formula & symmetry & case & theory & remark & result & experimental value \\
\hline
θ-aluminum(III) oxide & C2/m, No. 12 & - & PBEsol+D3 & - & calculated band gap 4.7 eV & band gap = 7.4 eV (θ) \\
Mg$_2$Cd$_2$HgS$_5$ & Cm, No. 8 & - & MACE-MPA-0 (machine-learned potential) & - & lowest zone-center optical phonon frequency (negative if imaginary) 31.41 cm-1 & - \\
Pd5Au2Cu & I4/mmm & neutral Cu-on-Au antisite, 32-atom cell & SOGGA & - & mean density of states in a window of roughly ±0.4 eV centred on E$_F$ 1.122 states/eV per atom & - \\
SrCaCu$_2$O$_4$ & I4/mmm, No. 139 & - & PBEsol & - & volume per atom 12 Å³ per atom & - \\
Au$_3$Cu$_2$In(010) surface & Cmmm, No. 65 & slab thickness = 19.4 Å & HSE06 & - & calculated band gap 0.0 eV & - \\
LaCoN$_3$ & C2/m, No. 12 & - & HSE06 & - & calculated band gap 1.4 eV & - \\
TiVO4 & Imm2 & (010) surface, 9.4 Å film & PBEsol & - & average nearest-neighbour interatomic distance 1.832 Å; film thickness (nucleus to nucleus) 8.255 Å; smallest interatomic separation 1.712 Å & - \\
TaNb$_{14}$Sb & P4/mmm, No. 123 & neutral v$_{Nb}$ (site 5 of 5), 32-atom host supercell & r²SCAN & doubtful: the result may have an error that comes from the set-up or the analysis & mean outward NN displacement Δr around the defect -0.027 Å & - \\